Computed values

compound  case  method  remark  result
bare amorphous InGaZnO4  Si atom (bonded to H and 3 N, and to O of the surface) of intact adsorbed SiH(NMe2)3, coverage 0.86 per nm²  HSE06 ΔSCF on r2SCAN+rVV10 geometries  its lab check passed, but had no case like this; one small patch, and a learned potential made the glass; at best metastable, as a reacted form is lower; a bond of the surface opens  core-level Si 2p3/2 binding energy (from the vacuum level of the adsorbate-free surface, calibrated to one measured line) 107.13 eV
bare (010) surface of NiSi (space group Pnma, b < a and b < c)  surface Si atom (bonded to 4 Ni and Si, and to B of the adsorbate; 0.1 Å above the adsorbate-free surface's top heavy atom) beside reacted B2H6 (split into B2H5 (on Ni and Si) and H (on Si)), coverage 0.89 per nm²  RPBE ΔSCF on r2SCAN+rVV10 geometries  its lab check passed, but had no case like this; the thin slab distorts; the surface is metastable, as it has a lower form; other products may be lower  core-level Si 2p3/2 binding energy (from the Fermi level, calibrated to one measured line) 99.21 eV; core-level Si 2p3/2 binding-energy shift (relative to the substrate's own line) -0.46 eV
H-terminated Si0.5Ge0.5(100)-(2×1) (one H per dimer atom)  surface Si atom (bonded to Si and 2 Ge, and to Ru of the adsorbate; 0.2 Å above the adsorbate-free surface's top heavy atom) beside reacted (benzene)(1,3-cyclohexadiene)ruthenium (turned into C12H15Ru (with H from the slab, on Si)), coverage 0.82 per nm²  HSE06 ΔSCF on r2SCAN+rVV10 geometries  its lab check passed, but had no case like this; one random arrangement of the alloy; other products may be lower  core-level Si 2p3/2 binding energy (from the vacuum level of the adsorbate-free surface, calibrated to one measured line) 104.19 eV; core-level Si 2p3/2 binding-energy shift (relative to the substrate's own line) 0.19 eV
Si(100)-(2×1), with one NH2 and one H on each dimer, and every NH2 on the same side of the row  surface Si atom (bonded to N and 3 Si; 1.7 Å below the surface's top heavy atom; one of 4 alike)  PBEsol ΔSCF on r2SCAN+rVV10 geometries  -  core-level Si 2p3/2 binding energy (from the vacuum level, calibrated to one measured line) 104.00 eV; core-level Si 2p3/2 binding-energy shift (relative to the substrate's own line) 0.62 eV
hydroxylated α-cristobalite SiO2(101) (single silanols, 4.9 OH/nm²)  Si atom (in SiH2; bonded to 2 H, and to O of the surface) of the adsorbed product of the step O-SiH2(NEt2)* + H → O-SiH2* + HNEt2 (earlier: SiH2(NEt2)2 binds at O-H and loses NEt2 as HNEt2), coverage 0.61 per nm²  r2SCAN ΔSCF on r2SCAN+rVV10 geometries  its lab check passed, but had no case like this; the product may have lower forms  core-level Si 2p3/2 binding energy (from the vacuum level of the adsorbate-free surface, calibrated to one measured line) 107.62 eV; core-level Si 2p3/2 binding-energy shift (relative to the substrate's own line) -1.03 eV; initial-state part of the Si 2p3/2 shift (relative to the substrate's own line) -0.94 eV; final-state (screening) part of the Si 2p3/2 shift (relative to the substrate's own line) -0.09 eV
clean (0001) surface of cobalt  Si atom (bonded to 3 C and Cl) of intact adsorbed SiMe3Cl, coverage 1.19 per nm²  r2SCAN ΔSCF on r2SCAN+rVV10 geometries  its lab check passed, but had no case like this; at best metastable, as a reacted form is lower; the hole is probably overscreened in this small cell  core-level Si 2p3/2 binding energy (from the Fermi level, calibrated to one measured line) 101.25 eV
bare C54-TiSi2(001)  surface Si atom (bonded to 4 Ti, and to Ge of the adsorbate; 0.1 Å above the adsorbate-free surface's top heavy atom) beside reacted GeH4 (split into GeH3 (on Si and Ti) and H (on Si and Ti)), coverage 0.64 per nm²  PBEsol ΔSCF on r2SCAN+rVV10 geometries  its lab check passed, but had no case like this; the thin slab distorts; the surface is metastable, as it has a lower form; other products may be lower  core-level Si 2p3/2 binding energy (from the Fermi level, calibrated to one measured line) 99.50 eV; core-level Si 2p3/2 binding-energy shift (relative to the substrate's own line) 0.34 eV
gaseous hydroxytrimethylsilane (SiMe3(OH))  Si atom (bonded to O and 3 C), isolated molecule  RPBE ΔSCF on r2SCAN+rVV10 geometries  -  core-level Si 2p3/2 binding energy (from the vacuum level, calibrated to one measured line) 106.39 eV; core-level Si 2p3/2 binding-energy shift (relative to Si bonded to 4 H in gaseous SiH4) -0.71 eV
non-crystalline Al2O3 carrying 7.2 OH per nm² of surface  Si atom (bonded to 4 I, and to O of the surface) of intact adsorbed SiI4, coverage 0.90 per nm²  HSE06 ΔSCF on r2SCAN+rVV10 geometries  its lab check passed, but had no case like this; one small patch, and a learned potential made the glass; the surface is metastable, as it has a lower form; at best metastable, as a reacted form is lower  core-level Si 2p3/2 binding energy (from the vacuum level of the adsorbate-free surface, calibrated to one measured line) 107.25 eV
clean (110) surface of tungsten  Si atom (in ClSi; bonded to Cl, and to 4 W of the surface) of reacted SiCl4 (split into ClSi (on W) and 3 × Cl (on W)), coverage 0.88 per nm²  r2SCAN ΔSCF on r2SCAN+rVV10 geometries  its lab check passed, but had no case like this; other products may be lower  core-level Si 2p3/2 binding energy (from the Fermi level, calibrated to one measured line) 99.34 eV
bare CoSi2(111), ending in a Si-Co-Si trilayer  surface Si atom (bonded to 3 Co and 2 Si, and to N of the adsorbate; 0.1 Å above the adsorbate-free surface's top heavy atom; one of 3 alike) beside intact adsorbed Hf(NEtMe)4, coverage 0.91 per nm²  RPBE ΔSCF on r2SCAN+rVV10 geometries  its lab check passed, but had no case like this  core-level Si 2p3/2 binding energy (from the Fermi level, calibrated to one measured line) 99.48 eV; core-level Si 2p3/2 binding-energy shift (relative to the substrate's own line) -0.02 eV
bare Ru(0001)  Si atom (in C6H18N3Si; bonded to 3 N, and to Ru of the surface) of reacted SiH(NMe2)3 (split into C6H18N3Si (on Ru) and H (on Ru)), coverage 0.99 per nm²  PBEsol ΔSCF on r2SCAN+rVV10 geometries  its lab check passed, but had no case like this; other products may be lower  core-level Si 2p3/2 binding energy (from the Fermi level, calibrated to one measured line) 100.67 eV
bare m-HfO2(-111) surface  Si atom (in C4H12NSi; bonded to N and 2 C, and to O of the surface) of reacted SiMe2(NMe2)2 (split into C4H12NSi (on Hf and O) and C2H6N (on Hf)), coverage 0.76 per nm²  HSE06 ΔSCF on r2SCAN+rVV10 geometries  its lab check passed, but had no case like this; other products may be lower  core-level Si 2p3/2 binding energy (from the vacuum level of the adsorbate-free surface, calibrated to one measured line) 106.83 eV
bare (0001) β-Si3N4  surface Si atom (bonded to 3 N, and to Cl of the adsorbate; 0.2 Å below the adsorbate-free surface's top heavy atom) beside the adsorbed product of the step HfCl4 → HfCl3* + Cl*, coverage 0.67 per nm²  PBEsol ΔSCF on r2SCAN+rVV10 geometries  its lab check passed, but had no case like this; the surface is metastable, as it has a lower form; the product may have lower forms  core-level Si 2p3/2 binding energy (from the vacuum level of the adsorbate-free surface, calibrated to one measured line) 106.45 eV; core-level Si 2p3/2 binding-energy shift (relative to the substrate's own line) -0.28 eV
bare Rh(111)  Si atom (bonded to 3 Rh of the surface) of the adsorbed product of the step SiH3* → SiH2* + H* (earlier: SiH4 dissociates at its bond to H), coverage 1.01 per nm²  r2SCAN ΔSCF on r2SCAN+rVV10 geometries  its lab check passed, but had no case like this; two H had left the Si atom beforehand, which the equation doesn't show; the product may have lower forms  core-level Si 2p3/2 binding energy (from the Fermi level, calibrated to one measured line) 98.59 eV
bare Ge(100), with buckled dimers (p(2×2))  Si atom (in H8NSi3; bonded to 2 H and N, and to Ge of the surface) of reacted trisilylamine (split into H8NSi3 (on Ge) and H (on Ge)), coverage 0.78 per nm²  PBEsol ΔSCF on r2SCAN+rVV10 geometries  its lab check passed, but had no case like this; other products may be lower  core-level Si 2p3/2 binding energy (from the vacuum level of the adsorbate-free surface, calibrated to one measured line) 105.53 eV